Simulation summary

Ba₂SH₂ (P3̄m1); PBEsol; bulk modulus B 37 GPa